Crystal & Space group & Case & Functional & Remark & Lowest principal value of the saddle's elastic dipole less the ground state's orientation average (positive if it expands the crystal) [eV] & Middle principal value of the saddle's elastic dipole less the ground state's orientation average (positive if it expands the crystal) [eV] & Highest principal value of the saddle's elastic dipole less the ground state's orientation average (positive if it expands the crystal) [eV] \\
\hline
zincblende BN & - & diffusion of interstitial iron, path: the lowest for long-range travel, charge 0 & DFT-PBEsol & a rival form or path lies close; not checked against measurements & -22.1 & 8.8 & 21.2 \\
cubic ZnS & - & diffusion of interstitial germanium, path: the lowest for long-range travel, charge 0 & DD-r2SCAN & a rival form or path lies close; not checked against measurements & -8.1 & -2.2 & 3.7 \\
α-quartz GeO$_{2}$ & - & diffusion of interstitial molybdenum, path: the lowest for long-range travel along one line, charge +2 & DFT-HSE06 & a rival form or path lies close; the supercell may bias an open shell's anisotropy; not checked against measurements & -5.5 & -1.8 & 2.7 \\
C-type Y$_{2}$O$_{3}$ & - & V$_\text{Y}$-mediated Be$_\text{Y}$ diffusion, path: the lowest for long-range travel, charge -4 & DFT-HSE06 & the pair may not be bound; a rival form or path lies close; not checked against measurements & -3.6 & 2.0 & 10.9 \\
cubic BAs & F$\bar{4}$3m, no. 216 & diffusion of interstitial cobalt, path: the lowest for long-range travel, charge +1 & DFT-PBEsol & not checked against measurements & -0.7 & 3.7 & 5.7 \\
rhombohedral LaAlO$_{3}$ & - & diffusion of interstitial ruthenium, path: the lowest for long-range travel, charge +1 & DFT-HSE06 & rough, as the host's stress is far from linear; a rival form or path lies close; the supercell may bias an open shell's anisotropy; an unconfirmed saddle; depends on the cell's size; not checked against measurements & -8.3 & 10.6 & 16.1 \\